formula	system	functional	remark	result
wurtzite GaN alloyed with Lu at 33.3% of the cation sites	(0001) film at +1% biaxial strain, one quasi-random Ga32Lu16N48 cell	r2SCAN meta-GGA	not checked against measurements	piezoelectric coupling coefficient kt^2 13.1 %
α-PbO2 phase of TiO2 with 1 silicon in place of titanium per 16 formula units	stress-free	HSE06 on r2SCAN+rVV10 geometries	the same calculation in r2SCAN+rVV10 missed its lab check; these methods wrongly put other TiO2 phases below rutile; the α-PbO2-type cell's phonons weren't tested	energy relative to rutile 0.9 meV per formula unit
amorphous In2O3	O atom (bonded to 3 In at 2.03 to 2.22 Å), defect-free, quenched sample 1	LAK on r2SCAN geometries	such values missed their lab check; a learned potential made the glass	¹⁷O QCC (C_Q) 2.13 MHz
3C-SiC	(P_Si + V_C) complex, in its lowest form at each charge	r2SCAN meta-GGA	not checked against measurements	relaxation volume (charge state +1, electron reservoir at the VBM) -1.8 Å3; relaxation volume in charge state +1 with the Fermi level at the conduction band minimum -2.3 Å3; sensitivity of the defect formation energy to biaxial tensile strain in the (001) plane, charge state +1, electron chemical potential at the VBM 34 meV/%; dE_f/dε for uniaxial stress ∥ [110] (ε > 0 in tension, q = +1, EF = E_VBM, min. over orientations) -65 meV/%; formation energy change per unit tensile strain under [110] uniaxial stress, highest value over orientations, q = +1, EF at the valence band maximum 101 meV/%
Se_ad on free-standing ML 2H-MoS2	-	HSE06 hybrid DFT	such sites, shapes and spins missed their lab check	total spin moment, charge state +1 1 Bohr magnetons; Se–S bond length to the nearest neighbor (q = +1) 2.12 Å; vertical distance of Se above the outermost atomic plane, charge +1 2.07 Å; Bader (QTAIM) charge of the Se atom, q = +1 0.22 e; total spin moment, charge state 0 0.0 Bohr magnetons; Se–S bond length to the nearest neighbor (q = 0) 2.09 Å
surface reaction MoOI2_ads → MoI2_ads + O_ads on single-crystal Mo(321)	-	harmonic transition-state theory on r2SCAN+rVV10//rev-vdW-DF2	the same calculation in rev-vdW-DF2 missed its lab check on barriers; a bond is so stretched that an adsorbate may be little more than its pieces; the barrier may be far too high, as the path may not begin at the reactant's lowest pose	log10 k_fwd (s⁻¹) at 200 °C 5.9; log10 k_fwd (s⁻¹) at 300 °C 7.1; log10 k_fwd (s⁻¹) at 400 °C 7.9
B20 PtAl	averaged over orientations, single crystal with fully diffuse surfaces	r2SCAN + a Boltzmann size-effect model	not checked against measurements; its bulk resistivity comes from a calculation that missed its lab check; leaves out conduction by topological surface states	electrical resistivity as a 5 nm thin film at 295 K 57.3 μΩ-cm; electrical resistivity as a 10 nm thin film at 295 K 41.0 μΩ-cm; electrical resistivity as a 20 nm thin film at 295 K 31.9 μΩ-cm; electrical resistivity as a 50 nm thin film at 295 K 26.1 μΩ-cm
Cu2O(100) with 5.6 bridging OH/nm² (model of native copper oxide)	reaction Ti(NMe2)4 → Ti(NMe2)3* + NMe2* (with further changes of bonds; Ti(NMe2)4 = tetrakis(dimethylamido)titanium), 1.43 nm² cell, gas at 10 Pa	transition-state theory on r2SCAN+rVV10	this method missed its lab check on sticking probabilities; with estimated vibrations	log10 of the prefactor of the reaction from the adsorbed state in s⁻¹ at 250 °C 10.6; base-10 logarithm of the unimolecular rate constant from the adsorbed state in s⁻¹ at 250 °C 5.2
baddeleyite-type HfO2	P_O, charge +2, spin 1/2, on the O site with 3 Hf at a mean 2.08 Å, about C1 symmetry, nucleus: O with 1 P at 1.69 Å and 3 Hf at 2.20 to 2.26 Å, 1.69 Å from the atom with the most spin	r2SCAN on HSE06 geometries	this charge is never the stable one	¹⁷O NQCC -4.86 MHz; spin density integrated over the atom's Voronoi cell 0.067 electrons
free pair of neutral zirconium and tantalum atoms	lowest electronic state found, relative to the separate atoms	scalar-relativistic PBE0	not checked against measurements	interatomic potential at 0.8 Å 589.2 eV; interatomic potential at 0.9 Å 355.8 eV; interatomic potential at 1 Å 216.5 eV
fluorine substituting for oxygen in amorphous indium zinc oxide with In:Zn = 1:3	at an O site originally bonded to Zn at 1.93 Å, Zn at 1.96 Å, In at 2.17 Å, Zn at 2.19 Å	HSE06 hybrid DFT	a learned potential made the glass; not checked against measurements; one site in one model	ΔE for filling V_O with ½F2 (q = 0 → +1, EF = E_CBM, negative if favorable) -5.00 eV; ΔE for filling V_O with ½F2 (q = +2 → +1, EF = E_CBM, negative if favorable) -4.28 eV
Pca2_1 ZrO2 (111) slab in vacuum (5 cation layers)	polar axis c, with 1 HCl taken up on each face per 46 Å² cell	r2SCAN+rVV10	not checked against measurements; it may have no barrier to the lower form; only metastable	cation Bader charge averaged over cation layer 1 (layer 1 at the positive polar face) 2.64 e; cation Bader charge averaged over cation layer 2 (layer 1 at the positive polar face) 2.68 e; cation Bader charge averaged over cation layer 3 (layer 1 at the positive polar face) 2.68 e; cation Bader charge averaged over cation layer 4 (layer 1 at the positive polar face) 2.68 e; cation Bader charge averaged over cation layer 5 (layer 1 at the positive polar face) 2.66 e
the reaction H2O* + I* → HI* + OH* on Ir(111)	-	RPBE//rev-vdW-DF2	-	transition-state energy relative to the separately adsorbed reactants 2.09 eV
Be-doped orthorhombic Pbcn HfO2 with 3.12% of cation sites doped and charge-compensating O vacancies on 1.56% of O sites	stress-free, one quasi-random Hf31BeO63 cell	HSE06 on r2SCAN+rVV10 geometries	not checked against measurements	E − E_Pca2_1 0.5 meV per formula unit
H2O2 on an initially clean, non-crystalline InGaZnO4 surface	coverage 0.86 per nm², intact	r2SCAN+rVV10	one small patch, and a learned potential made the glass; at best metastable, as a reacted form is lower in r2SCAN+rVV10	net Bader charge of the adsorbate -0.04 e; change in vacuum level on adsorption -0.16 eV
Ga-Zn-O in the amorphous phase (Ga:Zn at. ratio 1:5)	Ga atom (neighbours O at 1.83, 1.83, 1.99 and 2.21 Å; H at 1.60 Å; nearest metal Zn at 2.91 Å; 1.6 Å from the defect) at an O vacancy holding one H (charge -1; as H on metal; the missing O was bonded to 2 Ga and 1 Zn; nearest metals Ga at 1.7 Å, Zn at 1.8 Å, Ga at 2.5 Å, Zn at 3.1 Å and Zn at 3.3 Å)	r2SCAN ΔSCF	not checked against measurements; a learned potential made the glass; metals trap two of the electrons, and in HSE06 such forms are almost never as stable as charge +1; without the cell's charged background, about 0.2 eV higher per unit of positive charge	Ga 2p XPS binding energy shift vs. the mean over Ga atoms in the defect-free film -0.20 eV